Calculated properties

We ran r²SCAN on rhombohedral Ag1 Cl1 Cs2 (R3m) and found that its hole mass (harmonic mean over directions) is 1.923 m_e.
We ran GGA-PBEsol on monoclinic B1 C1 Y10 (C2/m) and found that its volume is 27.3 Å³ per atom.
We ran HISS on VSb2 (I4/mcm) (remark: without LO-TO splitting) and found that its highest zone-center phonon frequency is 267 cm⁻¹.
We ran optB86b-vdW on AuGeBi (P3m1) and found that its calculated band gap is 0.00 eV.
When rhombohedral S1 Se1 Sn4 Te2 (R-3m) is calculated with LDA, the lowest optical phonon at the zone centre (negative if imaginary) is -37.13 cm⁻¹.
When hexagonal thallium cobalt trichloride (P6_3/mmc) ((10-10) in-plane biaxial strain of -2.4%, no out-of-plane cell relaxation) is calculated with PET-OMat-S (machine-learned potential) (remark: without LO-TO splitting), the highest zone-center phonon frequency is 263 cm⁻¹.
We ran WC on LiCu3TiSe4 (P-43m) and found that its volume is 20.2 Å³ per atom.
We ran r²SCAN on tetragonal Pt1 Rh2 (I4/mmm) and found that its volume is 14.2 Å³ per atom.
We ran r²SCAN on orthorhombic Ga1 Ir1 S1 (Pmn2_1) and found that its lattice constant a is 2.926 Å, its lattice constant b is 5.439 Å, its lattice constant c is 6.153 Å, its density is 9.969 g/cm³ and its mean distance to the nearest neighbour is 2.356 Å.
When Ba3MoO6 (C2/m) (+1% biaxial strain in the (010) plane) is calculated with GGA-PBEsol, the volume is 16.6 Å³ per atom.
We ran r2SCAN-L on Mg2LaZn3 (P6/mmm) and found that its volume is 20.2 Å³ per atom.
When tetragonal Ca2 Li1 O1 P1 (P4/mmm) is calculated with HSE, the calculated band gap is 1.23 eV.